Computed values

Crystal & Symmetry & System & Functional & Lowest optical phonon frequency at Γ (imaginary shown as negative) [cm⁻¹] & ε$_{∞}$ (isotropic average) & Mean long-wavelength refractive index \\
\hline
HfOS & No. 198 & uniaxial strain ∥ [001]: -3% & r²SCAN & 104.9 & 6.580 & 2.565 \\